Computed values

Formula	Space group	Theory	Remark	Electron effective mass m* [m0]
MgSc2SeSTe2	P1	LDA	-	1.34
KLi2As	R3m	r2SCAN	-	0.22
W₄S₆TeSe	Cm	GFN1-xTB (tight binding)	doubtful: it relaxed to a cell whose proportions differ from the given one's by over 8%	0.73
B₅N₂P₂As	I4̄m2	GFN1-xTB (tight binding)	-	0.41
ordered Sn₀.₂₅Si₀.₆₂₅Ge₀.₁₂₅	Pm	HSE06	doubtful	0.33
TlHSe	I4mm	LDA	-	0.26
Bi₄SSeTe₄	Pm	LAK	-	0.16
In₂Ga₂AlAs₅	I4̄m2	HSE06	-	0.06
Cs₂MgPbTe₄	I4̄2m	PBEsol	doubtful: the gap is so narrow that the bands may be inverted	0.34
Ca₂SiGeO₆	Fm3̄m	LDA	-	0.31
Ca₂PdO₄	Cmmm	r2SCAN	-	1.38
CdHgZn₅O₇	R3m	HSE06	-	0.22
Pb₆Se₃TeS₂	C2/m	mBJ	-	0.19
KBaSeCl	P4/mmm	LDA	-	0.41
TiSi₂C₃	P3m1	PBEsol	doubtful	0.83
Pb2Mg2S3Se	R-3m	mBEEF	-	0.43
Cd3ZnSeTe3	Cm	r2SCAN	-	0.10
CsScTe2	Ama2	PBEsol	-	1.83
BaCaBiPO₆	R3	SOGGA11	doubtful	0.53
PbHg₄S₄Se	R3m	r2SCAN	doubtful: the gap is so narrow that the bands may be inverted	0.06
Cd₂GaBiO₆	R3	MS1	-	0.13
Pb5S3Se2	C2/m	r2SCAN	doubtful	0.16
AlSb₃S₂Se₄	Cm	r2SCAN	-	0.52
Sr2PbS3	P-3m1	WC	-	0.30
Na2PbI4	Cmmm	WC	-	0.46
Mg₂SiGeO₆	C2/m	PBEsol	-	0.35
GaSbO₄	F4̄3m	r2SCAN	-	0.33
MgCd2Zn2Se5	R3m	PBEsol	-	0.09
Cs2KRhCl6	Fm-3m	PBEsol	-	0.84
MgZnPoTe	Cc	PBEsol	-	0.08
Cs₃Br₂Cl	Cmcm	mBEEF	-	0.44
Cd5S3Te2	I-4m2	PBEsol	-	0.07